Simulation summary

At the r2SCAN+rVV10 level, Cs₃Tl₂NpCl₉ in P3̄m1, trigonal shows a Np spin moment magnitude (with SOC) of 2.74 Bohr magnetons.
According to r2SCAN+rVV10, K2Np2PuS6 in C2/m has a Np spin moment magnitude (with SOC) of 3.26 Bohr magnetons, a Pu spin moment magnitude (with SOC) of 4.35 Bohr magnetons and a net spin magnetic moment including spin–orbit interaction of 11.59 μB per formula unit.
At the r2SCAN+rVV10 level, FrAuNpTe₃ in Cmcm, orthorhombic shows a Np spin moment magnitude (with SOC) of 3.18 Bohr magnetons.
At the r2SCAN meta-GGA level, HfZr₁₄Ti in Amm2, orthorhombic shows a Ti spin moment magnitude (with SOC) of 0.89 Bohr magnetons and a net spin magnetic moment including spin–orbit interaction of 0.92 μB per formula unit.
According to r2SCAN meta-GGA, Fe₄NiIr₅ in C2/m, monoclinic has a Fe spin moment magnitude (with SOC) of 3.09 Bohr magnetons and a Ni spin moment magnitude (with SOC) of 0.74 Bohr magnetons.
According to r2SCAN+U, Na₂NiOsO₆ in P2₁/c, monoclinic has a Ni spin moment magnitude (with SOC) of 1.68 Bohr magnetons.
At the r2SCAN+U level, Fr2KCeF6 in Fm-3m shows a Ce spin moment magnitude (with SOC) of 0.92 Bohr magnetons and a net spin magnetic moment including spin–orbit interaction of 0.99 μB per formula unit.
At the r2SCAN meta-GGA level, YPu4O10 in I4/m shows a Pu spin moment magnitude (with SOC) of 3.34 Bohr magnetons and a net spin magnetic moment including spin–orbit interaction of 14.42 μB per formula unit.
At the r2SCAN+U level, Rb₂UNbO₆ in Fm3̄m, cubic shows a U spin moment magnitude (with SOC) of 0.85 Bohr magnetons.
According to r2SCAN+rVV10, NpS3 in P21/m has a Np spin moment magnitude (with SOC) of 2.80 Bohr magnetons and a net spin magnetic moment including spin–orbit interaction of 2.87 μB per formula unit.
According to r2SCAN meta-GGA, HfFeSb in P-62m has a Fe spin moment magnitude (with SOC) of 2.37 Bohr magnetons.
At the r2SCAN+U+rVV10 level, Li₃Tl₃MnCl₈ in R3̄m, rhombohedral shows a Mn spin moment magnitude (with SOC) of 4.51 Bohr magnetons.
According to r2SCAN meta-GGA, GdCdSn₂ in P4/mmm, tetragonal has a Gd spin moment magnitude (with SOC) of 7.18 Bohr magnetons.
At the r2SCAN meta-GGA level, ScCm(BO₃)₂ in R3̄, rhombohedral shows a size of the spin moment μ_S per curium atom with spin-orbit interaction included of 6.30 Bohr magnetons and a net spin magnetic moment including spin–orbit interaction of 6.83 μB per formula unit.
At the r2SCAN meta-GGA level, La₆InBi in P4/mmm, tetragonal shows a La spin moment magnitude (with SOC) of 0.25 Bohr magnetons and a net spin magnetic moment including spin–orbit interaction of 2.33 μB per formula unit.
At the r2SCAN meta-GGA level, Fe₃Pt in I4/mmm, tetragonal shows a Pt spin moment magnitude (with SOC) of 0.43 Bohr magnetons and a net spin magnetic moment including spin–orbit interaction of 9.28 μB per formula unit.